DFT results

| Crystal | System | Functional | Remark | e31 [C/m²] | e32 [C/m²] | e15 [C/m²] | e24 [C/m²] |
|---|---|---|---|---|---|---|---|
| polar orthorhombic (Pca21) Hf0.5Zr0.5O2 with Al on 9.38% of the cation sites and V on 9.38% of the cation sites | stress-free, one quasi-random Hf13Zr13Al3V3O64 cell, single domain, axis 1 the long one and 3 along the polarization as counted from fluorite | DFT (LDA) | not checked against measurements | -1.78 | -2.33 | -0.38 | 0.74 |
| charge-compensated Y/Ge co-doped polar orthorhombic HfO₂ (Pca2_1) with Y on 12.5% and Ge on 6.25% of cation sites and vacancies on 3.12% of O sites | mechanically free, single Hf₂₆Y₄Ge₂O₆₂ SQS, monodomain, long axis as 1, polarization as 3, sign of P taken from the fluorite reference | DFT-HSE06 | not checked against measurements | -1.23 | -0.95 | 0.02 | 0.63 |